Simulation summary

| compound | system | method | remark | longitudinal acoustic velocity along c (open circuit) [km s⁻¹] |
|---|---|---|---|---|
| wz-AlN with a cation-site Gd concentration of 33.3% | (0001) growth plane, +2% biaxial strain, disorder represented by a single quasi-random Al32Gd16N48 supercell | DFT-r2SCAN | not checked against measurements | 6.84 |
| wurtzite GaN with Be on 8.33% of the cation sites and Zr on 8.33% of the cation sites | stress-free, one quasi-random Ga40Be4Zr4N48 cell | DFT-PBEsol | not checked against measurements | 7.57 |